an N dangling bond (backed by two Si) near the interface of SiO2 on Si3N4 (model 2), 5.1 Å into the amorphous Si3N4 from interface 1 by r2SCAN (remark: one site in one model; the glass itself may hold the carrier; the same calculation in HSE06 missed its lab check) -> transition level above valence band of amorphous Si3N4 (0/-1) 0.52 eV